We ran PBE+D3 on a neutral As monovacancy (V_As) (site 2 of 2) in Al5P2As3 in Imm2 (relative to the pure elements, supercell of 30 atoms) (remark: doubtful: it includes the strain energy of another functional's geometry) and found that its formation energy E_f is 4.00 eV. We ran r²SCAN on a neutral Ge vacancy in Cu2FeGeS4 in I-42m (32-atom cell, from the pure elements) (remark: not the ground state; doubtful: it includes the strain energy of another functional's geometry) and found that its formation energy E_f is 2.39 eV. When a neutral P self-interstitial (P_i) in wurtzite aluminium phosphide (36-atom cell, Al-rich growth conditions) is calculated with PET-OMat-S (machine-learned potential), the formation energy E_f is 4.27 eV. When a neutral Cd monovacancy (V_Cd) (site 2 of 2) in MgCdZnO3 in Cm (relative to the pure elements, supercell of 36 atoms) is calculated with MACE-MPA-0 (machine-learned potential), the formation energy E_f is 3.50 eV. When a neutral Sn monovacancy (V_Sn) (next to 6 Te) in Sn2PbSeTe2 in P3m1 (relative to the pure elements, supercell of 24 atoms) is calculated with GGA-PBE (remark: doubtful: it includes the strain energy of another functional's geometry), the formation energy E_f is 0.61 eV. When neutral antisite Pb on the Zn sublattice (Pb_Zn) in PbZnO2 in P4/nmm (relative to the pure elements, supercell of 32 atoms) is calculated with vdW-DF-cx (remark: doubtful: it includes the strain energy of another functional's geometry), the formation energy E_f is 1.68 eV. We ran optB88-vdW on neutral Li at an interstitial site (Li_i) in α-stannous oxide (O-rich chemical potentials, 32 atoms per supercell, biaxial ε∥ = -0.75% in (001)) (remark: doubtful: it includes the strain energy of another functional's geometry) and found that its formation energy E_f is 0.19 eV. When a neutral Cl-on-Br antisite in Na2BrCl in P4/mmm (32-atom cell, from the pure elements) is calculated with PW91, the formation energy E_f is -0.42 eV. When neutral antisite Al on the Nb sublattice (Al_Nb) in NbWAl6 in Cmmm (relative to the pure elements, supercell of 32 atoms) is calculated with LDA (remark: doubtful: it includes the strain energy of another functional's geometry), the formation energy E_f is 2.44 eV. When a neutral Al vacancy (next to 3 N and 1 P) in Al3NP2 in P3m1 (24-atom cell, from the pure elements) is calculated with GGA-PBEsol, the formation energy E_f is 4.47 eV. When neutral antisite Ge on the W sublattice (Ge_W) (next to 10 Si) in W4GeSi7 in Amm2 (relative to the pure elements, supercell of 24 atoms) is calculated with GGA-PBEsol (remark: doubtful: it includes the strain energy of another functional's geometry), the formation energy E_f is 5.29 eV. We ran GGA-PBEsol on a neutral Sb vacancy in Ga2AlAs2Sb in Imm2 (30-atom cell, from the pure elements) and found that its formation energy E_f is 2.19 eV. When a neutral Ti vacancy in B2 TiZn in Pm-3m (32-atom cell, Zn-rich) is calculated with PET-MAD-S 1.6+D3(BJ) (machine-learned potential), the formation energy E_f is 1.35 eV. When neutral C at an interstitial site (C_i) in Ti5NbN6 in C2/m (relative to the pure elements, supercell of 36 atoms) is calculated with r²SCAN (remark: doubtful: it includes the strain energy of another functional's geometry), the formation energy E_f is 5.71 eV. When a neutral Sb monovacancy (V_Sb) (site 1 of 2) in Ga2AsSb in R3m (relative to the pure elements, supercell of 32 atoms) is calculated with GGA-PBEsol, the formation energy E_f is 2.30 eV. We ran GGA-PBEsol on a neutral C vacancy in Zr3CN2 in P-3m1 (24-atom cell, from the pure elements) and found that its formation energy E_f is 1.58 eV. When a neutral Se vacancy in In2GaTe2Se in P3m1 (24-atom cell, from the pure elements) is calculated with GGA-PBEsol, the formation energy E_f is 1.40 eV. When a neutral O self-interstitial (O_i) in monoclinic scandia (30-atom cell, O-rich growth conditions) is calculated with r²SCAN (remark: doubtful: it includes the strain energy of another functional's geometry), the formation energy E_f is 1.32 eV. When neutral antisite Ni on the Co sublattice (Ni_Co) in CoNiSi4 in R-3m (relative to the pure elements, supercell of 24 atoms) is calculated with PET-OMat-S (machine-learned potential), the formation energy E_f is 0.30 eV. When a neutral Au monovacancy (V_Au) (next to 2 Ag and 10 Au) in AgAu7 in Fm-3m (32-atom cell, Ag-rich growth conditions) is calculated with r²SCAN, the formation energy E_f is 0.50 eV. When neutral antisite Cr on the Mg sublattice (Cr_Mg) in magnesium chromite (MgCr2O4) in I4_1/amd (relative to the pure elements, supercell of 28 atoms) is calculated with GGA-PBE (remark: doubtful), the formation energy E_f is 3.46 eV. We ran PET-OMat-S (machine-learned potential) on a neutral Al monovacancy (V_Al) (site 1 of 2) in InAl3NAs3 in Cm (relative to the pure elements, supercell of 32 atoms) and found that its formation energy E_f is 3.56 eV. We ran PET-MAD-S 1.6+D3(BJ) (machine-learned potential) on neutral H at an interstitial site (H_i) in InGa3Al2N6 in P3m1 (relative to the pure elements, supercell of 36 atoms) and found that its formation energy E_f is 0.63 eV. We ran SevenNet-l3i5 (machine-learned potential) on a neutral O monovacancy (V_O) in η-carbide-type Zr4Pd2O (relative to the pure elements, supercell of 28 atoms) and found that its formation energy E_f is 6.02 eV. When neutral antisite Nb on the Ta sublattice (Nb_Ta) in TaNb2N3 in P-6m2 (relative to the pure elements, supercell of 24 atoms) is calculated with r²SCAN (remark: doubtful: it includes the strain energy of another functional's geometry), the formation energy E_f is -0.06 eV. When neutral antisite Si on the Ge sublattice (Si_Ge) (next to 1 Ge and 3 Si) in Sn3Ge3Si4 in Cm (relative to the pure elements, supercell of 30 atoms) is calculated with GGA-PBEsol (remark: doubtful), the formation energy E_f is 0.10 eV. We ran LDA on a neutral Se self-interstitial (Se_i) in In2TeSe in P4/mmm (relative to the pure elements, supercell of 32 atoms) (remark: doubtful: it includes the strain energy of another functional's geometry) and found that its formation energy E_f is -0.16 eV. When a neutral P-on-Ga antisite (site 2 of 2) in Ga2Al2BP5 in Cm (30-atom cell, from the pure elements) is calculated with MACE-MPA-0+D3(BJ) (machine-learned potential), the formation energy E_f is 1.36 eV. When neutral antisite Si on the Sn sublattice (Si_Sn) (next to 1 Si and 3 Sn) in Sn3Si5 in P1 (32-atom cell, Si-rich growth conditions) is calculated with PET-OMat-S (machine-learned potential), the formation energy E_f is 0.15 eV. We ran GGA-PBEsol on neutral antisite Ti on the Mo sublattice (Ti_Mo) in La2TiMoN4 in P-6m2 (relative to the pure elements, supercell of 32 atoms) and found that its formation energy E_f is -2.13 eV. When a neutral Ba monovacancy (V_Ba) in cubic perovskite BaMoO3 in Pm-3m (relative to the pure elements, supercell of 40 atoms) is calculated with GGA-PBEsol (remark: doubtful: the cell's symmetry or starting geometry may have kept it from a lower structure), the formation energy E_f is 3.69 eV. We ran r²SCAN on a neutral Be monovacancy (V_Be) in RbBe2BO3F2 in R32 (relative to the pure elements, supercell of 36 atoms) and found that its formation energy E_f is 10.96 eV.